Simulation summary

Formula; System; Functional; Remark; Energy barrier for polarization reversal [meV per 4-atom cell]
SnS-type monolayer SnGeS2 with Ge and S in the upper half and Sn and S in the lower half; whole-cell coherent switching, frozen lattice; r2SCAN+rVV10; not checked against measurements; 424.43
single layer of SnS-type SnSiSeTe with Si and Se in the upper sublayer and Sn and Te in the lower sublayer; whole-cell coherent switching, frozen lattice; HSE06 on r2SCAN+rVV10 geometries; "not checked against measurements; not at this method's own saddle"; 757.37